First-principles data

SCAN gives ordered Si0.5Ge0.25Sn0.25 (space group P-4m2) a formation enthalpy of 0.15 eV/atom.

PET-OMat-S (machine-learned potential) predicts that Sn2Pt2S7Se (space group Cm) has a formation enthalpy of -0.40 eV/atom.

vdW-DF-cx gives Nb2S5 (space group I4/mmm) a formation enthalpy of -0.58 eV/atom.

LDA predicts that KGeAsCl2 (space group P-6m2) (remark: doubtful: it includes the strain energy of another functional's geometry) has a formation enthalpy of -0.78 eV/atom.

r²SCAN+SOC predicts that ordered Ge0.75Si0.25 (space group P3m1) (remark: doubtful: it includes the strain energy of another functional's geometry) has a formation enthalpy of 0.04 eV/atom.

GGA-PBEsol predicts that ordered InAs0.75Sb0.25 (space group Pc) has a formation enthalpy of -0.15 eV/atom.

GGA-PBEsol predicts that ScGaAlN3 (space group P3m1) has a formation enthalpy of -1.17 eV/atom.

SevenNet-l3i5 (machine-learned potential) predicts that La3YO6 (space group Pm) has a formation enthalpy of -3.44 eV/atom.

GGA-PBEsol predicts that ordered Ta0.75Nb0.25S2 (space group Pmm2) (remark: doubtful: it includes the strain energy of another functional's geometry) has a formation enthalpy of -1.12 eV/atom.

GGA-PBE predicts that Ti5VC4 (space group P-3m1) (remark: doubtful: it includes the strain energy of another functional's geometry) has a formation enthalpy of -0.66 eV/atom.

GGA-PBE predicts that SnGeSi2O8 (space group C2) has a formation enthalpy of -2.12 eV/atom.

PET-OMat-S (machine-learned potential) gives NiCu4Al5 (space group C2/m) a formation enthalpy of -0.30 eV/atom.

GGA-PBEsol gives ordered Mo0.5W0.5S3 (space group P4mm) a formation enthalpy of -0.06 eV/atom.

Measurements on BaTiO3 (P4mm) find a formation enthalpy of -1659.8 kJ/mol (298 K). GGA-PBEsol predicts that rhombohedral BaTiO3 has a formation enthalpy of -3.23 eV/atom.

LDA predicts that In2GaAs3 (space group Imm2) has a formation enthalpy of -0.23 eV/atom.

PET-OMat-S (machine-learned potential) predicts that Sb4AlGaN3P3 (space group P3m1) has a formation enthalpy of 0.18 eV/atom.